{"formula": "tetragonal Cu₄KS₃", "sg": "P4/mmm", "case": "Sᵢ×, 32-site supercell", "xc": "HSE06 hybrid DFT", "DOS near E_F (about ±0.4 eV) [states/eV per atom]": 0.301}
{"formula": "NiAs-type PtSn", "sg": "P63/mmc", "case": "Ge substituting for Sn, 12.5% Ge", "xc": "HSE06 hybrid DFT", "DOS near E_F (about ±0.4 eV) [states/eV per atom]": 0.319}
{"formula": "tetragonal Ir₂Ta₂La", "sg": "I4/mmm", "case": "Ni_Ir, x_Ni = 10%", "xc": "DFT (PBEsol)", "DOS near E_F (about ±0.4 eV) [states/eV per atom]": 0.686}
{"formula": "Ni2B", "sg": "Pnma", "case": "neutral Ni vacancy (15-fold site), 24-atom cell", "xc": "HSE03", "DOS near E_F (about ±0.4 eV) [states/eV per atom]": 0.383}